Relaxed structures from a DFT study of B on Si's site next to C on Si's site in SiC (F-43m); 3C polytype

They can include metastable forms, forms that only their symmetry keeps from distorting, and reference structures, such as a clean host or a free molecule. Many lattices were held, and may come from another functional. Learned potentials proposed many of the starting structures, and made any amorphous part.

A supercell with the defect (1 B, 46 C and 43 Si atoms, net moment 1 μB), relaxed in r2SCAN:
90
Lattice="6.535 6.535 -4.3567 -6.535 4.3567 -6.535 -6.535 4.3567 6.535" pbc="T T T"
C -1.029 9.909 -9.863
Si -0.007 8.75 -8.744
Si -2.181 10.911 -8.713
C -1.107 7.615 -7.648
C -3.265 9.8 -7.634
C 1.075 9.799 -7.617
Si -4.418 6.458 -6.58
Si -2.192 8.691 -6.548
Si 2.175 8.71 -6.534
Si -4.35 10.894 -6.538
Si -0.016 10.895 -6.531
C -5.173 14.202 -5.713
C -5.558 5.367 -5.511
C -1.108 5.434 -5.469
C -3.292 7.57 -5.482
C -5.444 9.804 -5.451
C -1.1 9.789 -5.45
C 1.082 7.621 -5.448
C -3.25 11.974 -5.441
Si -4.401 4.344 -4.381
Si -6.554 6.529 -4.36
Si -2.19 6.518 -4.371
Si -4.359 8.694 -4.377
Si -0.005 8.71 -4.359
Si -6.52 10.913 -4.364
Si -4.322 13.118 -4.387
Si 2.169 6.544 -4.347
Si -2.165 10.883 -4.347
C -3.28 5.426 -3.284
C 1.079 5.442 -3.273
C -7.65 5.47 -3.258
C -5.443 7.61 -3.279
C -1.099 7.619 -3.274
C -7.611 9.815 -3.275
C -3.271 9.795 -3.278
C 1.089 9.805 -3.271
C -5.436 12.024 -3.296
C -1.059 3.218 -3.243
C 3.254 7.649 -3.242
Si -2.172 4.337 -2.181
Si 2.175 4.353 -2.182
Si -4.353 6.525 -2.182
Si -0.006 6.531 -2.184
Si -8.737 6.569 -2.162
Si -6.531 8.712 -2.186
Si -2.181 8.716 -2.179
Si -8.743 10.865 -2.197
Si -4.347 10.904 -2.186
Si 2.166 8.749 -2.15
C -9.915 9.68 -1.214
C -3.261 3.256 -1.087
C 1.083 3.27 -1.083
C -5.445 5.44 -1.089
C -1.094 5.447 -1.091
C -7.614 7.623 -1.086
C -3.268 7.627 -1.089
C 1.091 7.62 -1.098
C -5.442 9.803 -1.097
C -1.091 9.812 -1.09
C -3.252 11.977 -1.072
C -1.026 1.015 -0.975
Si -2.178 2.175 0.021
Si -4.347 4.359 0.002
Si -0.009 4.358 0.006
Si -6.527 6.529 0.008
Si -2.161 6.558 0.001
Si -8.744 8.698 -0.035
Si -4.355 8.71 0.011
Si 0.038 8.766 -0.029
Si -6.542 10.89 -0.013
Si -2.155 10.889 0.044
B -0.229 0.218 0.23
C -1.111 3.276 1.112
C -7.6 5.441 1.112
C -3.254 5.463 1.087
C -9.794 7.625 1.099
C -5.441 7.601 1.111
C -1.05 7.673 1.088
C -3.275 9.81 1.098
Si -6.495 4.349 2.213
Si -2.196 4.383 2.203
Si -8.702 6.526 2.192
Si -4.331 6.514 2.216
Si -6.541 8.692 2.179
Si -2.148 8.764 2.176
C -3.246 7.647 3.261
C -3.353 3.378 3.359
C -5.316 5.329 3.386
C -4.334 4.351 4.34
Si -6.491 6.462 4.419

A supercell with the defect (1 B, 46 C and 43 Si atoms, net moment 1 μB), relaxed in HSE06:
90
Lattice="6.535 6.535 -4.3567 -6.535 4.3567 -6.535 -6.535 4.3567 6.535" pbc="T T T"
C -1.028 9.911 -9.864
Si -0.008 8.75 -8.744
Si -2.182 10.912 -8.712
C -1.108 7.614 -7.649
C -3.265 9.8 -7.634
C 1.074 9.799 -7.617
Si -4.419 6.455 -6.582
Si -2.193 8.691 -6.548
Si 2.174 8.71 -6.534
Si -4.35 10.894 -6.538
Si -0.017 10.895 -6.531
C -5.164 14.203 -5.721
C -5.56 5.366 -5.512
C -1.109 5.434 -5.471
C -3.293 7.568 -5.483
C -5.443 9.804 -5.451
C -1.101 9.788 -5.45
C 1.081 7.621 -5.448
C -3.25 11.974 -5.441
Si -4.403 4.344 -4.381
Si -6.555 6.529 -4.36
Si -2.19 6.518 -4.371
Si -4.359 8.693 -4.378
Si -0.005 8.71 -4.359
Si -6.52 10.913 -4.363
Si -4.32 13.118 -4.389
Si 2.168 6.545 -4.346
Si -2.164 10.883 -4.347
C -3.28 5.425 -3.285
C 1.079 5.441 -3.273
C -7.652 5.471 -3.257
C -5.442 7.61 -3.279
C -1.1 7.619 -3.274
C -7.61 9.815 -3.275
C -3.271 9.795 -3.279
C 1.089 9.805 -3.271
C -5.436 12.025 -3.296
C -1.058 3.216 -3.242
C 3.254 7.65 -3.241
Si -2.172 4.336 -2.182
Si 2.175 4.353 -2.182
Si -4.352 6.525 -2.182
Si -0.006 6.531 -2.185
Si -8.739 6.571 -2.162
Si -6.53 8.712 -2.186
Si -2.181 8.716 -2.179
Si -8.744 10.864 -2.197
Si -4.347 10.904 -2.187
Si 2.165 8.751 -2.147
C -9.922 9.674 -1.222
C -3.261 3.256 -1.087
C 1.083 3.27 -1.083
C -5.445 5.44 -1.089
C -1.094 5.447 -1.091
C -7.614 7.623 -1.086
C -3.267 7.627 -1.089
C 1.09 7.619 -1.099
C -5.442 9.803 -1.096
C -1.091 9.813 -1.089
C -3.252 11.977 -1.072
C -1.025 1.013 -0.972
Si -2.178 2.175 0.021
Si -4.347 4.359 0.002
Si -0.01 4.358 0.006
Si -6.527 6.529 0.008
Si -2.16 6.559 0.001
Si -8.746 8.698 -0.037
Si -4.355 8.71 0.011
Si 0.04 8.766 -0.03
Si -6.542 10.89 -0.013
Si -2.155 10.889 0.045
B -0.234 0.222 0.236
C -1.112 3.277 1.113
C -7.598 5.44 1.113
C -3.253 5.463 1.087
C -9.794 7.625 1.099
C -5.44 7.6 1.112
C -1.049 7.675 1.088
C -3.275 9.811 1.099
Si -6.493 4.349 2.215
Si -2.197 4.384 2.204
Si -8.702 6.526 2.191
Si -4.331 6.513 2.217
Si -6.542 8.691 2.179
Si -2.147 8.765 2.177
C -3.245 7.648 3.261
C -3.36 3.386 3.365
C -5.308 5.322 3.392
C -4.329 4.354 4.335
Si -6.489 6.459 4.419

A supercell with the defect (1 B, 46 C and 43 Si atoms, net moment 1 μB), relaxed in PBEsol:
90
Lattice="6.535 6.535 -4.3567 -6.535 4.3567 -6.535 -6.535 4.3567 6.535" pbc="T T T"
C -1.017 9.907 -9.875
Si -0.011 8.748 -8.746
Si -2.174 10.908 -8.72
C -1.109 7.613 -7.649
C -3.263 9.802 -7.637
C 1.072 9.799 -7.618
Si -4.415 6.456 -6.58
Si -2.193 8.692 -6.548
Si 2.173 8.71 -6.535
Si -4.349 10.896 -6.538
Si -0.018 10.896 -6.532
C -5.198 14.237 -5.687
C -5.553 5.359 -5.52
C -1.109 5.434 -5.472
C -3.292 7.568 -5.484
C -5.443 9.804 -5.452
C -1.102 9.79 -5.45
C 1.08 7.621 -5.449
C -3.253 11.978 -5.439
Si -4.401 4.346 -4.382
Si -6.55 6.523 -4.366
Si -2.19 6.518 -4.371
Si -4.357 8.692 -4.379
Si -0.005 8.711 -4.358
Si -6.52 10.912 -4.363
Si -4.334 13.128 -4.388
Si 2.168 6.546 -4.345
Si -2.166 10.885 -4.344
C -3.278 5.424 -3.284
C 1.077 5.444 -3.272
C -7.652 5.471 -3.26
C -5.441 7.607 -3.282
C -1.1 7.62 -3.274
C -7.61 9.813 -3.275
C -3.272 9.794 -3.279
C 1.09 9.805 -3.271
C -5.436 12.023 -3.295
C -1.057 3.217 -3.242
C 3.256 7.65 -3.241
Si -2.171 4.335 -2.182
Si 2.174 4.354 -2.182
Si -4.351 6.524 -2.182
Si -0.008 6.533 -2.182
Si -8.743 6.573 -2.163
Si -6.529 8.709 -2.188
Si -2.181 8.716 -2.179
Si -8.746 10.861 -2.196
Si -4.348 10.904 -2.187
Si 2.166 8.754 -2.144
C -9.927 9.672 -1.225
C -3.259 3.253 -1.088
C 1.082 3.271 -1.082
C -5.444 5.439 -1.09
C -1.095 5.447 -1.09
C -7.613 7.622 -1.087
C -3.268 7.627 -1.088
C 1.09 7.624 -1.094
C -5.442 9.802 -1.097
C -1.093 9.812 -1.091
C -3.253 11.977 -1.073
C -1.016 1.006 -0.979
Si -2.172 2.168 0.017
Si -4.345 4.358 0.002
Si -0.01 4.359 0.007
Si -6.527 6.529 0.008
Si -2.16 6.559 0.002
Si -8.748 8.699 -0.039
Si -4.355 8.71 0.013
Si 0.038 8.777 -0.017
Si -6.543 10.89 -0.014
Si -2.155 10.891 0.043
B -0.191 0.186 0.192
C -1.112 3.273 1.113
C -7.597 5.441 1.114
C -3.253 5.462 1.087
C -9.793 7.625 1.1
C -5.44 7.599 1.114
C -1.051 7.673 1.088
C -3.275 9.812 1.099
Si -6.491 4.351 2.218
Si -2.201 4.381 2.208
Si -8.702 6.527 2.191
Si -4.332 6.511 2.219
Si -6.543 8.692 2.179
Si -2.147 8.764 2.178
C -3.246 7.649 3.262
C -3.372 3.39 3.377
C -5.305 5.32 3.398
C -4.345 4.363 4.351
Si -6.491 6.46 4.416

A supercell with the defect (1 B, 46 C and 43 Si atoms, net moment 1 μB), relaxed in RPBE:
90
Lattice="6.535 6.535 -4.3567 -6.535 4.3567 -6.535 -6.535 4.3567 6.535" pbc="T T T"
C -1.019 9.906 -9.873
Si -0.01 8.748 -8.745
Si -2.175 10.908 -8.719
C -1.108 7.614 -7.649
C -3.263 9.801 -7.636
C 1.073 9.799 -7.618
Si -4.414 6.457 -6.579
Si -2.193 8.692 -6.548
Si 2.174 8.71 -6.535
Si -4.349 10.896 -6.538
Si -0.017 10.896 -6.532
C -5.196 14.227 -5.689
C -5.552 5.36 -5.519
C -1.108 5.434 -5.471
C -3.292 7.569 -5.483
C -5.443 9.804 -5.452
C -1.102 9.79 -5.45
C 1.081 7.621 -5.449
C -3.253 11.978 -5.44
Si -4.4 4.346 -4.381
Si -6.55 6.524 -4.365
Si -2.19 6.519 -4.371
Si -4.358 8.693 -4.379
Si -0.005 8.711 -4.358
Si -6.52 10.912 -4.364
Si -4.331 13.125 -4.387
Si 2.169 6.545 -4.346
Si -2.166 10.885 -4.345
C -3.279 5.425 -3.284
C 1.078 5.443 -3.272
C -7.651 5.47 -3.26
C -5.441 7.607 -3.281
C -1.1 7.62 -3.274
C -7.61 9.814 -3.275
C -3.272 9.794 -3.279
C 1.09 9.805 -3.271
C -5.436 12.023 -3.295
C -1.057 3.217 -3.242
C 3.256 7.649 -3.242
Si -2.171 4.336 -2.182
Si 2.174 4.354 -2.182
Si -4.351 6.524 -2.182
Si -0.007 6.533 -2.182
Si -8.74 6.572 -2.164
Si -6.529 8.71 -2.187
Si -2.182 8.716 -2.179
Si -8.745 10.863 -2.195
Si -4.348 10.904 -2.187
Si 2.167 8.752 -2.145
C -9.922 9.676 -1.22
C -3.259 3.254 -1.088
C 1.083 3.271 -1.083
C -5.444 5.439 -1.089
C -1.095 5.447 -1.09
C -7.613 7.622 -1.087
C -3.268 7.627 -1.088
C 1.09 7.623 -1.095
C -5.442 9.802 -1.097
C -1.093 9.813 -1.091
C -3.253 11.977 -1.072
C -1.018 1.008 -0.979
Si -2.172 2.169 0.017
Si -4.345 4.358 0.002
Si -0.01 4.358 0.006
Si -6.527 6.529 0.008
Si -2.161 6.559 0.002
Si -8.746 8.7 -0.037
Si -4.355 8.71 0.012
Si 0.037 8.774 -0.019
Si -6.542 10.89 -0.014
Si -2.155 10.891 0.043
B -0.201 0.194 0.202
C -1.112 3.274 1.113
C -7.598 5.441 1.114
C -3.254 5.462 1.087
C -9.793 7.625 1.1
C -5.44 7.6 1.113
C -1.051 7.673 1.088
C -3.276 9.811 1.099
Si -6.493 4.351 2.216
Si -2.199 4.38 2.206
Si -8.702 6.527 2.191
Si -4.333 6.512 2.218
Si -6.543 8.693 2.179
Si -2.147 8.763 2.178
C -3.246 7.648 3.262
C -3.366 3.385 3.371
C -5.31 5.325 3.393
C -4.343 4.36 4.349
Si -6.492 6.461 4.415
